Sn5CoU (P4/mmm); GGA-PBEsol (remark: doubtful); largest local spin magnetic moment μ_spin: 2.013 Bohr magnetons
Cd4ZnS5 (I-4m2); GGA-PBEsol; softest optical mode frequency at q = 0 (negative if unstable): 44.40 cm⁻¹; strong-absorption edge at α = 10 × 10⁴ cm⁻¹: 2.728 eV; reflectivity at 589 nm: 21.48 %; refractive index at 589 nm: 2.699; refractive index at 193 nm: 2.061; k at 193 nm: 1.822
As2S2Te (I4/mmm); r²SCAN-L; V/N: 22.4 A^3/atom
Ni8Fe2Mn (C2/m), +2.4% strain applied along the [100] axis; MEAM (force field); V/N: 11.4 A^3/atom
Cu4Rh3Ta3 (P3m1); DFT-LDA (remark: doubtful: it includes the strain energy of another functional's geometry); formation energy: 0.17 eV per atom
Ga2CdHf (P4/mmm), cell parameters taken from HfZnGa2; r²SCAN; θ_D from the mean sound velocity: 351.3 K
Pt2Ni3Al5 (C2/m), -1.5% biaxial strain in the (001) plane; HSE; theoretical energy band gap: 0.00 eV
TaLaMg2O6 (R-3), P = 10 GPa; GGA-PBEsol; V/N: 12.1 A^3/atom
AlBN2 (Pmm2), at 8 GPa; DFT-LDA; directionally averaged hole effective mass (harmonic mean): 1.173 mₑ
Al4Ni2AgIr (R-3m); GGA-PBEsol; elastic constant C33: 282.4 GPa; elastic constant C44: 54.02 GPa; Poisson's ratio ν_H in the Hill approximation: 0.337; speed of sound (longitudinal, polycrystalline): 5.521 km/s; polycrystalline transverse sound velocity: 2.741 km/s; θ_D from the mean sound velocity: 387.4 K
W2VSi6 (Immm), P = 4 GPa; r²SCAN; longest Si–neighbour distance in the first coordination sphere: 2.652 Å; ΔV/V: -1.760 %
AuHgNi10 (C2/m); r²SCAN (remark: doubtful); V/N: 11.9 A^3/atom
1T-HfTe2; r²SCAN; density of states within about 0.2 eV of the Fermi energy: 0.159 states/eV per atom; average Fermi velocity: 3.652 10⁵ m/s
PdMn3Ti4 (P4/mmm), +0.8% strain applied along the [110] axis; r²SCAN (remark: doubtful); lattice constant a: 4.320 Å; length of lattice vector c: 6.061 Å; density: 6.794 g/cm³; average nearest-neighbor distance: 2.615 Å; minimum distance from Mn to its nearest neighbors: 2.591 Å; longest Mn–neighbour distance in the first coordination sphere: 2.688 Å
Bi2AgF8 (C2/m); r²SCAN (remark: doubtful: it includes the strain energy of another functional's geometry); formation energy: -2.22 eV per atom
MnBa2P2O8 (C2/m), (001)-plane biaxial strain: -0.8%; HISS; net spin moment: 0.38 Bohr magnetons per atom
Bi2LaHg2Ag (P-3m1); MACE-MPA-0 (machine-learned potential); softest optical mode frequency at q = 0 (negative if unstable): 28.09 cm⁻¹
MoLa6O12 (R-3); HSE; theoretical energy band gap: 3.92 eV
BiSnAg2Te4 (Cmmm); PET-MAD-S 1.6 (machine-learned potential); V/N: 29.3 A^3/atom
ordered MgS0.2Se0.8 (Immm); GGA-PBEsol (remark: without LO-TO splitting); ω_max(Γ): 312 cm⁻¹
Al3CoMn2 (P4/mmm), (001)-plane biaxial strain: -1.5%; GGA-PBEsol; lattice constant a: 2.726 Å; length of lattice vector c: 9.787 Å; density: 5.704 g/cm³; average nearest-neighbor distance: 2.500 Å; minimum distance from Mn to its nearest neighbors: 2.568 Å; longest Mn–neighbour distance in the first coordination sphere: 2.726 Å
KCrS2O8 (P-3); HSE (remark: doubtful: it includes the strain energy of another functional's geometry); formation energy: -1.86 eV per atom [experiment: KCrS2O8 (trigonal): formation enthalpy = -2352 kJ/mol]
Bi2Ca5O2 (P4/mmm), (001)-plane biaxial strain: +3.6%; GGA-PBEsol; strong-absorption edge at α = 10 × 10⁴ cm⁻¹: 1.506 eV; reflectivity at 589 nm: 32.79 %; refractive index at 589 nm: 3.251; k at 589 nm: 1.130; refractive index at 193 nm: 0.978; k at 193 nm: 1.531
Hg2Ga2S3Se (R3m); N12-SX; theoretical energy band gap: 0.50 eV